Computed values

crystal  space group  method  remark  net magnetization [μB/atom]
Ca3Cu5O10Y2  #123  DFT-r2SCAN  the magnetic order is undecided  0.00
Li3TlF6  R3  r²SCAN+rVV10  -  0.00
Ag5Li3P8Si4  #120  DFT-r2SCAN  -  0.00
CdAs2  I4122  r²SCAN+rVV10  -  0.00